DFT results

Formula  Space group  System  Theory  Remark  Result
VWMoSe6  P3m1, #156  lattice parameters set to NbWMoSe6 values  HSE06  -  DOS near EF (about ±0.2 eV) 0.031 states/eV per atom; spin polarization near the Fermi level 39.59 %; maximum atom-resolved spin moment 1.327 μB
PtNO2F6  Cmmm  +1.6% uniaxial strain along [010], other dimensions held  r²SCAN+D3(BJ)  -  avg. NN distance rNN 1.673 Å; shortest F nearest-neighbour distance 1.896 Å; longest F–neighbour distance in the first coordination sphere 1.913 Å
Sn2SSe  -  sheet  PET-OMat-S (machine-learned potential)  -  wavenumber of the lowest-lying optical phonon at the Brillouin zone centre (negative if imaginary) 51.64 cm^-1
SeO2  Pmc21, #26  -  r²SCAN+D4  -  median optical transition energy E_med 7.498 eV
NaAcPb2S4  F222, #22  -  r²SCANh  doubtful: it includes the strain energy of another functional's geometry  energy relative to the ordered I4/mmm structure 17.45 meV per atom
C14H8S6  P21/c  -  rVV10  doubtful: the cell isn't fully relaxed; without LO-TO splitting  top zone-centre optical mode 3182 cm^-1
AuBiTe  C2/c, #15  -  r²SCAN+SOC  -  calculated energy band gap 0.2 eV
NaBiTi2O6  C2/c  -  WC  -  conduction-band effective mass 2.22 m_0